compound; space group; system; method; theoretical band gap [eV]
ScAl3N4; Cm, No. 8; Cm site ordering, fraction of unlike pairs = 42%; PBEsol; 3.50